ZnNbF6 (P312), +1.6% biaxial strain in the (0001) plane by DFT (PBEsol) => lowest ω_opt(Γ) (< 0 if imaginary) 109.2 cm⁻¹
ScCuSnS3 (P21/m) by HSE06 hybrid DFT => calculated band gap 1.55 eV